{"compound": "ZrKSe2F", "space_group": "P2_1/m, No. 11", "method": "GGA-PBEsol", "remark": "doubtful", "conduction-band effective mass [mₑ]": 0.70}
{"compound": "c-Zr3N4", "system": "point defect Fe_Zr, 1 in 12", "method": "r²SCAN", "remark": "doubtful: the moment doesn't fit the electron count, so bands are partly filled on this k-mesh", "calculated ε(lowest unoccupied) − ε(highest occupied) [eV]": 0.000}